Computed values

1. surface reaction Co(CO)4_ads → Co(CO)3_ads + CO_ads at the Al/Co-terminated (110) surface of CoAl: rev-vdW-DF2 (remark: this method missed its lab check; it probably has a faster way to split; no saddle, as the path falls straight to the products) proposed-path barrier height above the adsorbed initial state 0.10 eV, apparent activation energy along the proposed path, relative to the reactant in the gas phase -3.80 eV
2. HNMe2 adsorbed on hydroxylated monoclinic ZrO2(-111), with 4.5 bridging OH per nm², coverage 0.75 per nm², intact: RPA@PBEsol//r²SCAN+rVV10 (remark: not checked against measurements) adsorption energy E_ads (negative = exothermic) -1.25 eV
3. gaseous HtBu-amd, name: N,N'-di-tert-butylacetamidine: binary-encounter-Bethe (BEB) theory on Hartree-Fock orbitals with an ωB97M-V threshold (remark: not checked against measurements) Maxwellian electron-impact ionization rate coefficient at Te = 2 eV 7e-16 m³/s, Maxwellian electron-impact ionization rate coefficient at Te = 3 eV 5.2e-15 m³/s, Maxwellian electron-impact ionization rate coefficient at Te = 5 eV 3.5e-14 m³/s, Maxwellian electron-impact ionization rate coefficient at Te = 10 eV 1.9e-13 m³/s
4. hydroxylated monoclinic HfO2(-111) surface (2.3 terminal OH/nm², 2.3 bridging OH/nm²), surface Hf atom (bonded to 6 O, and to O of the adsorbate; 1.7 Å below the adsorbate-free surface's top heavy atom) beside the adsorbed product of the step O-HfCl3* + H2O → O-HfCl2(OH)* + HCl (earlier: HfCl4 binds at O-H and loses Cl as HCl), coverage 0.76 per nm²: PBEsol ΔSCF on r²SCAN+rVV10 geometries (remark: its lab check passed, but had no case like this; the product may have lower forms; less sure for a transition metal in a compound) Hf 4f7/2 BE shift from the substrate signal 0.07 eV
5. amorphous In-Ga-O with In:Ga = 1:1, In atom (bonded to 5 O; 3.77 Å from the defect) at an O vacancy holding one H (charge +1; as H on metal; the missing O was bonded to 4 In; nearest metals In at 2.2 Å, In at 2.3 Å, In at 2.4 Å, In at 2.5 Å and In at 3.7 Å): r²SCAN (remark: such values missed their lab check, which had only other elements; a learned potential made the glass) ¹¹⁵In NMR quadrupolar coupling parameter C_Q -162 MHz, quadrupolar asymmetry parameter ηQ 0.81
6. bare C54-TiSi2(001) slab, tetrakis(dimethylamido)hafnium adsorbed on a full inhibitor layer of bis(dimethylamino)dimethylsilane (bound by SiMe2(NMe2)2 → SiC4H12N* + C2H6N*; 1.3 per nm²), less one molecule per cell,, 1.57 nm² cell, gas at 10 Pa: transition-state theory on r²SCAN+rVV10 (remark: not checked against measurements; the slab has a lower form; with estimated vibrations) base-10 logarithm of the equilibrium fractional coverage of the intact adsorbate at 250 °C, without reactions 0.0
7. an isolated pair of neutral Cu and Re atoms, lowest electronic state found, spin-unrestricted: scalar-relativistic MP2 (remark: unlike r2SCAN's) number of unpaired electrons (nα − nβ) at r = 1.3 Å 2, number of unpaired electrons (nα − nβ) at r = 1.4 Å 2, number of unpaired electrons (nα − nβ) at r = 1.6 Å 6
8. gaseous ZnBr, name: zinc monobromide: PBE0-D3(BJ)//ωB97X-D3(BJ) (remark: not checked against measurements) vertical ionization energy 8.82 eV, adiabatic IP 8.73 eV, EA_vert 1.87 eV, adiabatic electron affinity (AEA) 2.14 eV, anion VDE 2.53 eV
9. YAG (Y3Al5O12) (space group Ia-3d), B on Al's site, on the 24d site with 4 O neighbours at a mean 1.77 Å, in the growth that favours it most, with chemical potentials relative to the elements of -5.15 eV for B and -6.62 eV for Al: r²SCAN with HSE06 band edges (remark: not checked against measurements) formation energy E_f of the defect with charge +2 for a Fermi level at the top of the valence band -0.53 eV, formation energy E_f of the defect with charge 0 for a Fermi level at the top of the valence band 0.99 eV, formation energy E_f of the defect with charge -2 for a Fermi level at the top of the valence band 14.47 eV, formation energy with the Fermi level at midgap 0.99 eV
10. amorphous TiO2 with 4.1 OH/nm², reaction C6H6N* + H2 → aniline + H* at a full inhibitor layer of aniline (bound by aniline + OH* → C6H6N* + H2O; 2.7 per nm²), 1.46 nm² cell, gas at 10 Pa: transition-state theory on optB88-vdW//r²SCAN+rVV10 (remark: r2SCAN+rVV10 missed its lab check on layers' densities and losses; one patch of a glass that a learned potential made) log10 of the net rate per site in s⁻¹ at 150 °C, ignoring competing reactions -12.6, log10 of the net rate per site in s⁻¹ at 250 °C, ignoring competing reactions -8.9, log10 of the net rate per site in s⁻¹ at 350 °C, ignoring competing reactions -6.6, log10 of the net rate per site in s⁻¹ at 450 °C, ignoring competing reactions -5.2
11. free-standing (100) slab of tetragonal (P42/nmc) Hf0.5Zr0.5O2 with 8 cation layers, indexed on a 3.6 × 3.6 × 5.2 Å cell, Hf and Zr in alternate planes, with 3 H2O taken up on each face per 37 Å² cell: LDA on r²SCAN+rVV10 geometries (remark: not checked against measurements; it may have no barrier to the lower form; some molecules are loosely bound and turn easily; sensitive to the arrangement of H; only metastable) size of the vacuum-level shift from one face to the other 0.01 eV
12. TiN(111) surface with a full O monolayer at bulk-continuation N sites, one in three O present as O-H, reaction O-H* + Zr(NMe2)4 → O-Zr(NMe2)3* + HNMe2 (Zr(NMe2)4 = tetrakis(dimethylamido)zirconium), 0.93 nm² cell: RPBE//r²SCAN+rVV10 (remark: r2SCAN+rVV10 missed its lab check on barriers; from a constrained structure, not a true saddle) transition-state energy relative to the separated reactants 0.37 eV